formula; symmetry; case; functional; remark; result
RbAgC2; P4/mmm; -; DFT-HSE06; -; computed bandgap 3.57 eV
MgZr3Ru2; P4/mmm; -; rMS-RPBEl; -; electronic DOS in a window of about ±0.4 eV centered on the Fermi energy 0.516 states/eV per atom
Cu2SiSe3; Cmc21; -; N12; doubtful: it includes the strain energy of another functional's geometry; formation energy from the elements -0.25 eV atom⁻¹
NiCN2; Cmcm; neutral C antisite on the N site, 32-atom simulation cell; DFT-r2SCAN; -; "computed largest gap near EF 0.605 eV; computed ε(lowest unoccupied) − ε(highest occupied) 0.000 eV"